When CuGe16F31 (P1) is calculated with r2SCAN+D4, the computed E_gap is 2.17 eV.
We ran r²SCAN on FeSi₁₆C₁₅ (No. 8) and found that its crystal density is 3.37 g/cc, its energy above the convex hull of competing phases is 161 meV atom⁻¹ and its E_coh is 6.19 eV/atom.
We ran HSE on Gd4Al2O9 (P21/c) and found that its computed E_gap is 5.76 eV.
We ran r²SCAN on Zr24N31 (R3) and found that its magnetic moment is 0.00 μB per atom.
We ran r²SCAN on the (10-1) surface of La₁₂CoNi₉Ir₂Al₁₂ (No. 6) and found that its r2SCAN E_ads(CH₄, molecular) is -0.15 eV.
When Ag₇MgAl₇RuF₃₂ (No. 1) is calculated with r²SCAN, the bulk modulus K is 68 GPa.
When Ti₂₈Al₈C₂₁ (No. 147) is calculated with LDA, the magnetic moment is 0.00 μB per atom.
When NiTe3 (C2/m) is calculated with r2SCAN+rVV10, the average volume per atom is 24.3 Å3/atom.
We ran r2SCAN+rVV10 on Zr₂O₂SeS (No. 129) and found that its elastic shear modulus is 87 GPa and its Young's modulus of elasticity is 223 GPa.
We ran r²SCAN on Ni₄VW₃O₁₆ (No. 3) and found that its maximum local magnetic moment is 1.53 μB, its saturation magnetisation μ_0M_s is 0.33 T, its abs(P(EF)) is 74 % and its energetic preference for ferromagnetism over the lowest-lying alternative ordering is 7 meV per magnetic atom.
When HfN₂ (No. 140) is calculated with r²SCAN, the magnetic moment is 0.00 μB per atom.
We ran r²SCAN on NbRuSi₂ (No. 62) (remark: the magnetic order is undecided) and found that its magnetic moment is 0.00 μB per atom.
We ran HSE on RaAg₂SiS₄ (No. 40) and found that its formation enthalpy is -0.99 eV/atom.
We ran PBE0 on Sr23AgZr4O32 (Cmmm) and found that its formation enthalpy is -2.89 eV/atom.
We ran HSE on tetragonal SiS₂ and found that its computed E_gap is 4.03 eV.
When AuInSe₂ (No. 166) is calculated with HSE, the computed direct gap Eg^dir is 1.05 eV, the computed Eg^SOC is 0.76 eV, the crystal density is 7.04 g/cc and the energy above the convex hull of competing phases is 52 meV atom⁻¹.